Computed values

Task: estimate the DFT (PBEsol) result for the (010) surface of Ti6Ir5 in Cmmm (19.0 Å film).
Answer: WF 4.4 eV

Task: estimate the MVS result for the TiMo2 (110) surface in I4/mmm (4.4-Å-thick slab).
Answer: WF 4.5 eV

Q: What does hybrid DFT (HSE06) give for the SrZn3 (11-20) surface in R-3m (8.6-Å-thick slab)?
A: The WF is 3.4 eV.

Task: estimate the DFT (r2SCAN) result for a (100) film of Ti5Sn (about 8 Å thick, with Nb for the outermost Ti).
Answer: WF 4.5 eV

Q: What does rMS-RPBEl give for a slab cut parallel to the (110) plane of Y2NiIn (about 7 Å thick, orientation given in the ordered crystal's axes, with gallium in place of the outermost indium)?
A: The WF is 3.1 eV.

Task: estimate the DFT (PBEsol) result for the SrIr2Si2 (100) surface in I4/mmm (16.4-Å-thick slab).
Answer: WF 4.1 eV

Task: estimate the hybrid DFT (HSE06) result for the SrAuCuGe2 (100) surface in I-4m2 (6.5-Å-thick slab).
Answer: WF 3.9 eV

Task: estimate the DFT (PBEsol) result for the Pt4Ag (101) surface in I4/m (9.9-Å-thick slab).
Answer: WF 5.3 eV

Q: What does DFT (r2SCAN) give for the (100) surface of YPd7Si2 in I4/mmm (8.0 Å film)?
A: The WF is 4.4 eV.

Q: What does N12 give for the Y2PdGa (110) surface in P4/mmm (12.4-Å-thick slab)?
A: The WF is 3.1 eV.

Q: What does WC give for the Zr2AuAg (110) surface in P4/mmm (8.6-Å-thick slab)?
A: The WF is 3.8 eV.

Task: estimate the HISS result for the V4W3Cr (110) surface in P4/mmm (4.3-Å-thick slab).
Answer: WF 4.8 eV

Q: What does DFT (PBEsol) give for a slab cut parallel to the (100) plane of Mn2ZrGe2 (around 8 Å in thickness, indices relative to the ordered structure's axes)?
A: The WF is 4.5 eV.

Task: estimate the HSE12 result for the Fe3Ga2 (10-11) surface in R-3m (6.7-Å-thick slab).
Answer: WF 4.2 eV

Task: estimate the DFT (LDA) result for the (010) surface of Ba4AsSe2 in Cmcm (15.1 Å film).
Answer: WF 0.8 eV

Task: estimate the r2SCAN+SOC result for the MgTiAu4 (110) surface in P4/mmm (9.6-Å-thick slab).
Answer: WF 4.5 eV

Task: estimate the MS0 result for the In5PAs4 (100) surface in I4/mmm (7.9-Å-thick slab).
Answer: WF 4.8 eV

Q: What does DFT (r2SCAN) give for the VW8 (100) surface in I4/mmm (4.7-Å-thick slab)?
A: The WF is 3.9 eV.

Q: What does DFT (LDA) give for the RuFeIr3 (100) surface in C2/m (9.7-Å-thick slab)?
A: The WF is 4.9 eV.

Task: estimate the DFT (PBEsol) result for the (100) surface of CoPtCu2 in I-4m2 (3.7 Å film).
Answer: WF 4.9 eV

Q: What does DFT (PBEsol) give for the CaMgIn (001) surface in Pnma (4.4-Å-thick slab)?
A: The WF is 3.1 eV.

Task: estimate the DFT (r2SCAN) result for the CaNiAgGe (100) surface in P4/nmm (9.8-Å-thick slab).
Answer: WF 3.4 eV

Q: What does DFT (r2SCAN) give for the Ru3Co (0001) surface in P6_3/mmc (8.3-Å-thick slab)?
A: The WF is 5.1 eV.

Q: What does MS1 give for a (010) film of CrIrNi (about 8 Å thick (on the ordered crystal's own axes), with V for the outermost Cr)?
A: The WF is 5.1 eV.

Q: What does hybrid DFT (HSE06) give for the (100) surface of Mg3Au2Zn2 in Cmmm (10.1 Å film)?
A: The WF is 4.1 eV.

Task: estimate the N12 result for a neutral sulfur vacancy (Vac_{S}) (next to 2 Mo and 1 V) in a sheet of MoVS4 (supercell of 36 atoms).
Answer: WF 5.6 eV

Task: estimate the hybrid DFT (HSE06) result for the CoCuSn4 (101) surface in P4/mmm (10.8-Å-thick slab) (remark: doubtful: the cells may be in different spin or electronic states, so their differences needn't come from the stated change).
Answer: WF 4.4 eV

Q: What does DFT (PBEsol) give for the TiFeCuAl (110) surface in F-43m (4.1-Å-thick slab)?
A: The WF is 4.2 eV.

Q: What does DFT (PBEsol) give for the Pt8Te (001) surface in I4/mmm (5.9-Å-thick slab)?
A: The WF is 5.5 eV.

Q: What does WC give for the HfTa2MoC4 (010) surface in C2/m (7.9-Å-thick slab)?
A: The WF is 3.9 eV.

Q: What does HSEsol give for the La3Ag4Sn2Ge2 (110) surface in C2/m (19.4-Å-thick slab)?
A: The WF is 3.6 eV.

Q: What does HSEsol give for the rhombohedral Ni3Se2 (10-10) surface (6.9-Å-thick slab)?
A: The WF is 5.2 eV.